Calculated properties

With HSE06 hybrid DFT, we obtain for Ba2Zn2SiPb in Amm2, orthorhombic a calculated band gap E_g of 0.00 eV.

Calculations on Al2Se5 (aluminum selenide) in I4/m, tetragonal (-1% equibiaxial strain in (001)) with HISS yield a calculated band gap E_g of 2.67 eV.

Calculations on Nb5Si (niobium silicide) in Cmmm, orthorhombic with HISS yield a calculated band gap E_g of 0.00 eV.

Calculations on Ba6NaCd2In3 intermetallic in Immm, orthorhombic (under biaxial strain of +2% in the (010) plane, other dimensions fixed) with HISS+SOC yield a calculated band gap E_g of 0.00 eV.